Computed values

- RbVO(PO4) [P2_12_12_1, orthorhombic], (100) face, O termination above 2 O, from the bulk band edges: r2SCAN+U electron affinity χ 3.2 eV